Computed values

| formula | symmetry | system | functional | remark | result |
|---|---|---|---|---|---|
| Ti4HCl | P2/m | - | revPBE | - | electronic density of states near the Fermi level (within about 0.2 eV) 0.964 states/eV per atom |
| YNbSe4 | P-4m2 | - | MACE-MPA-0 (machine-learned potential) | doubtful | mean atomic volume 24.1 Å3/atom |
| HfTi3N4 | Cmmm | - | GGA-PBEsol | - | mean atomic volume 9.9 Å3/atom |
| Ge7C | P3m1 | - | GGA-PBE | - | lowest zone-center optical phonon frequency (negative if imaginary) 50.47 cm⁻¹ |
| Hf2ZrMoN4 | P3m1 | under biaxial strain of -1% in the (0001) plane | r²SCAN+rVV10 | - | electronic density of states near the Fermi level (within about 0.2 eV) 0.377 states/eV per atom |
| ScInAlN3 | C2/m | under biaxial strain of -1.2% in the (100) plane | DFT-LDA | - | mean atomic volume 10.5 Å3/atom |
| Zn3FeBr8 | - | sheet | DFT-LDA | - | net spin moment 0.33 μB/atom |
| Ga4AlP5 | I-4 | - | GGA-PBEsol | doubtful | average electron effective mass 0.36 m_e |
| PtS2 | P-3m1 | under biaxial strain of -0.8% in the (0001) plane | PBE+D3(BJ) | doubtful | ε_⊥ (normal to the (0001) plane) 1.469 % |
| Ge2Si | P3m1 | +4.5% biaxial strain in the (0001) plane | r²SCAN | - | calculated band gap E_g 0.00 eV |
| rock-salt SnP | - | - | GGA-PBEsol | - | electronic density of states near the Fermi level (within about 0.2 eV) 0.330 states/eV per atom; mean carrier speed at the Fermi energy 13.58 10⁵ m/s; Voigt–Reuss–Hill shear modulus 46.92 GPa; Hill Young's modulus E_H 118.7 GPa; elastic stiffness coefficient c11 188.7 GPa; elastic stiffness coefficient c12 31.57 GPa |
| Si3Ge5 | Pmm2 | -0.75% biaxial strain in the (100) plane | r²SCAN | - | E_strained − E_unstrained 1.625 meV atom⁻¹; average in-plane stress (tensile positive) -1.436 GPa |
| MgZnO2 | R-3m | +2% [1-100] uniaxial strain, lateral dimensions fixed | GGA-PBE | - | E_strained − E_unstrained 3.707 meV atom⁻¹; longitudinal stress in uniaxial tension (+) or compression (−) 5.526 GPa |
| TaNbVN3 | P3m1 | +2% uniaxial deformation along [1-100] | DFT-LDA | - | electronic density of states near the Fermi level (within about 0.2 eV) 0.134 states/eV per atom; E_strained − E_unstrained 6.557 meV atom⁻¹; longitudinal stress in uniaxial tension (+) or compression (−) 10.85 GPa |
| CaPbSn2O6 | P4/mmm | - | GGA-PBE | - | calculated smallest direct gap 2.634 eV |
| 2H-SnS2 | P-3m1 | -1.6% biaxial strain in the (0001) plane | r²SCAN+D3(BJ) | - | mean atomic volume 22.5 Å3/atom |
| Mg2Zn2Se3Te | P3m1 | on the lattice of Mg2Cd2Se3Te | DFT-LDA | - | calculated smallest direct gap 0.465 eV |
| LaPd2Sb2 | P4/nmm | - | r²SCAN | - | mean atomic volume 23.0 Å3/atom |
| LiPt3B | P6/mmm | - | GGA-PBEsol | - | calculated band gap E_g 0.00 eV |
| PbAlAsSe | P4/mmm | in the unit cell of SnAlAsSe | r²SCAN | - | electronic density of states near the Fermi level (within about 0.2 eV) 0.202 states/eV per atom; mean carrier speed at the Fermi energy 10.92 10⁵ m/s |
| HfZrSe2Te2 | - | freestanding sheet, uniaxial ε = +3% along the shortest lattice translation | GGA-PBE | - | calculated band gap E_g 0.00 eV |
| ZrNbSi2 | Pmc21 | - | PET-OMat-S (machine-learned potential) | - | compression modulus 159 GPa |
| SrCaZr2O6 | Imm2 | in the unit cell of SrCaRu2O6 | GGA-PBEsol | - | calculated smallest direct gap 3.858 eV |
| AuAg2In | Fm-3m | - | MACE-MPA-0 (machine-learned potential) | - | elastic stiffness coefficient c11 70.67 GPa; elastic stiffness coefficient c12 85.93 GPa; elastic stiffness coefficient c44 37.83 GPa |
| PbSi7C8 | P3m1 | - | GGA-PBEsol | doubtful: the gap is so narrow that the bands may be crossed or inverted | calculated smallest direct gap 0.808 eV |
| TaVSi4 | P2 | under biaxial strain of -1% in the (100) plane | DFT-LDA | - | mean atomic volume 13.0 Å3/atom |
| SbScSe2Te | - | freestanding sheet | GGA-PBEsol | - | lowest zone-center optical phonon frequency (negative if imaginary) 51.61 cm⁻¹ |
| CdZnS2 | R3m | - | HSE06@PBE | - | calculated smallest direct gap 2.306 eV |
| AuPb2Sn2 | Aea2 | - | GGA-PBEsol | - | electronic density of states near the Fermi level (within about 0.2 eV) 0.488 states/eV per atom |
| Cd2SSe | P3m1 | -0.75% uniaxial deformation along [0001] | Stillinger-Weber (force field) | - | lowest zone-center optical phonon frequency (negative if imaginary) 85.07 cm⁻¹ |
| Ag2PbSnS5 | P3m1 | - | rSCAN | - | electronic density of states near the Fermi level (within about 0.2 eV) 0.563 states/eV per atom |
| MnGeO3 | R3c | - | MACE-MPA-0 (machine-learned potential) | - | compression modulus 151 GPa |